Formula, Symmetry, Theory, Density of states at the Fermi energy [per eV per atom]
ScCrPd14, P4/mmm, DFT-r2SCAN, 1.23
Ca2La3Bi3, P63/mcm, r²SCAN+rVV10, 0.36
HfNi2Al5, I4/mmm, DFT-r2SCAN, 0.28
Sc2WB6, P6/mmm, DFT-r2SCAN, 0.11
La8MgCu2, C2/m, DFT-r2SCAN, 0.97
NiIrCl6, P-31c, r²SCAN+U+rVV10, 0.64
GaTi4Se8, R-3m, DFT-r2SCAN, 0.38
IrPd2Pt, P4mm, DFT-r2SCAN, 1.43
CaPd3Sn2, P6/mmm, DFT-r2SCAN, 0.47
Ba3Pd, Cmcm, r²SCAN+rVV10, 0.62
Ta6MoFe, I4/mmm, DFT-r2SCAN, 0.68
Hf4Rh5In, P4/mmm, DFT-r2SCAN, 0.64